Calculations on In4Te2SeS (space group P3m1) (+1.5% biaxial strain in the (0001) plane) with PBE+D3(BJ) yield a strain energy of 2.270 meV/atom and a mean biaxial stress (tension positive) of 0.903 GPa. Calculations on LuMnHg2 (space group P4/mmm) (+2% biaxial strain in the (100) plane) with MACE-MPA-0 (machine-learned potential) yield a strain energy of 4.132 meV/atom and a mean biaxial stress (tension positive) of 1.611 GPa. Calculations on beta-LaSc3B4O12 (space group R32) (-3% uniaxial strain along [1-100]) with PET-OMat-S (machine-learned potential) yield a strain energy of 4.675 meV/atom and a uniaxial stress σ (positive in tension) of -4.521 GPa. Calculations on Ta6CN2 (space group P312) (+2.4% uniaxial strain along [0001]) with PET-OMAD-S (machine-learned potential) yield a strain energy of 7.294 meV/atom and a uniaxial stress σ (positive in tension) of 7.143 GPa. Calculations on La2YAl3O9 (space group Cmmm) (+1% biaxial strain in the (001) plane) with MACE-MPA-0 (machine-learned potential) yield a strain energy of 2.453 meV/atom and a mean biaxial stress (tension positive) of 3.574 GPa. With PBE, we obtain for NaNbO3 (space group R3m) (+1.6% biaxial strain in the (0001) plane) a strain energy of 4.861 meV/atom and a mean biaxial stress (tension positive) of 3.841 GPa. With EAM (force field), we obtain for AlCu (space group R-3m) (+1.6% biaxial strain in the (10-10) plane) a strain energy of 4.164 meV/atom and a mean biaxial stress (tension positive) of 3.102 GPa. With PBE, we obtain for WMoO6 (space group Amm2) (+3.38% shear strain between [010] and [001]) a strain energy of 1.852 meV/atom and a stress in shear of 1.210 GPa. Calculations on Al2PAs (space group P3m1) (-1.6% uniaxial strain along [0001]) with SevenNet-l3i5 (machine-learned potential) yield a strain energy of 2.116 meV/atom and a uniaxial stress σ (positive in tension) of -1.922 GPa. Calculations on Fe2Co3Ni3 (space group Pmc2_1) (+5.4% shear strain between [001] and [010]) with MACE-MPA-0 (machine-learned potential) yield a strain energy of 5.188 meV/atom and a stress in shear of 2.811 GPa. With PBEsol, we obtain for W3MoO12 (space group P4/mmm) (-1% uniaxial strain along [100]) a strain energy of 2.936 meV/atom and a uniaxial stress σ (positive in tension) of -6.550 GPa. With PET-MAD-S 1.6 (machine-learned potential), we obtain for HfN (space group P63/mmc) (-2% biaxial strain in the (0001) plane) a strain energy of 16.08 meV/atom and a mean biaxial stress (tension positive) of -11.88 GPa. With PBEsol, we obtain for LiAgF2 (space group Cm) (-0.8% uniaxial strain along [100]) a strain energy of 0.133 meV/atom and a uniaxial stress σ (positive in tension) of -0.423 GPa. With SevenNet-0 (machine-learned potential), we obtain for Sr2TiNbO6 (space group I4/m) (+3% biaxial strain in the (001) plane, other dimensions held) a strain energy of 23.04 meV/atom and a mean biaxial stress (tension positive) of 9.112 GPa. Calculations on Ta3NbV2N6 (space group P321) (+0.8% biaxial strain in the (0001) plane) with PET-OMat-S (machine-learned potential) yield a strain energy of 2.738 meV/atom and a mean biaxial stress (tension positive) of 4.882 GPa. With MACE-MPA-0 (machine-learned potential), we obtain for Ga4PAsSb2 (space group Cm) (-2% biaxial strain in the (001) plane) a strain energy of 6.339 meV/atom and a mean biaxial stress (tension positive) of -2.009 GPa. With PET-OMat-S (machine-learned potential), we obtain for HfTiO4 (hafnium titanate) (space group C2) (-1% biaxial strain in the (001) plane) a strain energy of 1.679 meV/atom and a mean biaxial stress (tension positive) of -2.100 GPa. With PBE+D3(BJ), we obtain for SeS2 (selenium disulphide) (space group C2) (+2% biaxial strain in the (010) plane) a strain energy of 3.739 meV/atom and a mean biaxial stress (tension positive) of 1.250 GPa. Calculations on SrZrO3 (space group Imma) (-0.8% biaxial strain in the (001) plane) with PET-OMat-S+D3(BJ) (machine-learned potential) yield a strain energy of 1.545 meV/atom and a mean biaxial stress (tension positive) of -2.256 GPa. With EAM (force field), we obtain for Fe3Pt2Ni5 (space group C2/m) (+4.5% biaxial strain in the (001) plane, other dimensions held) a strain energy of 49.19 meV/atom and a mean biaxial stress (tension positive) of 13.37 GPa. With PET-OMAD-S (machine-learned potential), we obtain for HfFeSe (space group F-43m) (+2.4% uniaxial strain along [111], other dimensions held) a strain energy of 5.530 meV/atom and a uniaxial stress σ (positive in tension) of 4.613 GPa. With PBE, we obtain for SnSiO4 (space group Cmmm) (+0.5% uniaxial strain along [001]) a strain energy of 0.245 meV/atom and a uniaxial stress σ (positive in tension) of 1.702 GPa. Calculations on zinc-blende GaSb (space group F-43m) (-1.5% uniaxial strain along [111]) with PET-OMAD-S (machine-learned potential) yield a strain energy of 1.719 meV/atom and a uniaxial stress σ (positive in tension) of -1.274 GPa. With PET-OMAD-S (machine-learned potential), we obtain for cubic barium zirconium oxide (+1.6% biaxial strain in the (110) plane, other dimensions held) a strain energy of 8.188 meV/atom and a mean biaxial stress (tension positive) of 5.376 GPa.